formula & space group & system & functional & remark & result \\
\hline
orthorhombic Zr2AuCu & Pmm2 & - & HSE12s+SOC & - & density of states within about 0.2 eV of the Fermi energy 0.930 states/eV per atom; average v_F 2.909 10⁵ m/s \\
Pd4CuIn3 & P4/mmm & on the lattice of Pd4CuAl3 & DFT (r2SCAN) & - & average nearest-neighbor distance ⟨d_NN⟩ 2.606 Å; mean first-shell distance ⟨R⟩ for the In site 2.783 Å \\
rhombohedral ordered YSe0.5S0.5 & R3m & - & hybrid DFT (HSE06) & - & density of states within about 0.2 eV of the Fermi energy 0.107 states/eV per atom \\
Mn2Fe3 & Fmmm & at 12 GPa & HSE12s & doubtful: it relaxed to a cell whose proportions differ from the given one's by over 8% & mean atomic volume 13.8 Å³ per atom \\